First-principles data

Task: estimate the SG4 result for the Ca_Zn⁰ defect (7-fold site) in Zn₆Ca₂Si₃ [#157] (pure-element reservoirs, 33-atom supercell) (remark: doubtful: it includes the strain energy of another functional's geometry).
Answer: defect formation energy 0.75 eV

Task: estimate the hybrid DFT (HSE06) result for a (110)-oriented AuIrTi₄ surface [#123] (8.6 Å thick film).
Answer: density of states within about 0.2 eV of the Fermi level 0.603 states/eV per atom

Q: What does hybrid DFT (HSE06) give for In₆N₅As [#157]?
A: The theoretical widest gap near the Fermi level is 0.443 eV and the theoretical gap between filled and empty levels is 0.443 eV.

Task: estimate the hybrid DFT (HSE06) result for a (112̄0)-oriented Zn₂Mg₂BaGe₂ surface [#166] (11.2 Å thick film).
Answer: theoretical band gap 0.00 eV

Q: What does optPBE-vdW give for a neutral As vacancy (site 2 of 3) in InAl7P5As3 [Cm] (32-atom cell) (remark: doubtful: the moment doesn't fit the electron count, so bands are partly filled on this k-mesh)?
A: The net spin moment of the cell is 0.889 μB and the largest spin moment on one atom is 0.058 μB.

Task: estimate the DFT-PBEsol result for a (010)-oriented AlWO₄ surface [#14] (9.0 Å thick film).
Answer: work function 4.67 eV

Task: estimate the DFT (r2SCAN) result for Bi substituting for Mn (12-fold site) in Mn4N [Pm-3m] (6.25% Bi).
Answer: density of states within about 0.4 eV of the Fermi level 0.761 states/eV per atom, spin polarisation near the Fermi level 14.32 % and largest spin moment on one atom 3.353 μB

Task: estimate the DFT-PBEsol result for Zn₈Ir₄Ca [#139].
Answer: density of states within about 0.4 eV of the Fermi level 0.394 states/eV per atom, shear modulus (Hill average) 62.86 GPa, Young's modulus (Hill average) 163.4 GPa, elastic constant C11 250.0 GPa, elastic constant C12 40.11 GPa and elastic constant C13 94.24 GPa

Task: estimate the PET-OMat-S (machine-learned potential) result for Ni₃CuCa₄Si₈ [#12].
Answer: volume 17.8 Å³/atom

Q: What does DFT-PBEsol give for Y5Sc3As8 [R-3m]?
A: The volume is 22.3 Å³/atom.

Q: What does hybrid DFT (HSE06) give for Ag substituting for Ru in MgRu2Ge2 [I4/mmm] (1 in 10)?
A: The density of states within about 0.4 eV of the Fermi level is 0.308 states/eV per atom.

Q: What does MACE-MPA-0+D3(BJ) (machine-learned potential) give for Sb₄SeTe₅ [#10]?
A: The energy of formation is -0.17 eV/atom.